r²SCAN run on O3SnTi [P2_1/m], (010) surface, 3.7-Å-thick slab finished: E_vac − E_VBM = 6.30 eV
HISS run on AuBi2Ca [P4/nmm], (101) surface, 12.6-Å-thick slab (remark: doubtful: it includes the strain energy of another functional's geometry) finished: surface energy σ = 0.38 J/m²
r²SCAN run on AlCuPt2 [I4/mmm], Sn_{Al} defect, 1 out of 8 finished: unit cell dimension a = 4.015 angstrom, c-axis lattice parameter = 6.938 angstrom, avg. dopant–NN distance (12 neighbors) = 2.764 angstrom, volume change per atom = 1.632 %
mTASK run on double perovskite CoFeLa2O6 [R-3] finished: largest local spin magnetic moment μ_spin = 4.156 Bohr magnetons
GGA-PBEsol run on Ag3Au2, (0001) slab, roughly 12 Å in thickness, a {111} face of the cubic parent, outermost silver substituted with lithium (remark: doubtful) finished: thickness t measured between outermost atomic centres = 8.752 angstrom, d_NN between a substituted site and the rest of the film = 2.596 angstrom
HSE12s+SOC run on Mo2Ti, (110) slab, approximately 11 Å thick finished: work function Φ = 4.61 eV
HSE run on InGa3Se4, sheet finished: calculated widest DOS gap near the Fermi level E_F = 2.584 eV, calculated energy of the lowest unoccupied state relative to the highest occupied state = 2.584 eV
GGA-PBEsol run on AuIn6Pd5 [P2/m] finished: bulk modulus = 126 GPa
r²SCAN run on V4InAlC2 [P-6m2], (11-20) surface, 4.4 Å film finished: calculated VBM–CBM gap = 0.00 eV
r2SCAN+rVV10+SOC run on Pb2CdSnS4 [Pmm2], neutral Sn-on-Cd antisite, 32-atom cell, from the pure elements finished: E_form = 0.58 eV
HSE run on Al2La3Mg [P4/mmm] finished: calculated VBM–CBM gap = 0.00 eV
r2SCAN+D3(BJ) run on Pt4S3Se7V [Cm] finished: V/N = 20.0 Å3/atom
AM05 run on Na2Li2ZrS2O2 [C2/m] (remark: doubtful: it includes the strain energy of another functional's geometry) finished: heat of formation = -1.80 eV/atom
SOGGA run on NiAl4 [I4/mmm], (110) surface, 5.9 Å film finished: work function Φ = 4.48 eV
r²SCAN run on Al3As8Ga4In [Pm], Sn_{Al} defect (site 1 of 3), 1 out of 6 (remark: doubtful) finished: substitutional energy = 1.94 eV
GGA-PBEsol run on Al2CS [I-42d], (110) surface, 8.9-Å-thick slab finished: E_vac − E_CBM = 4.15 eV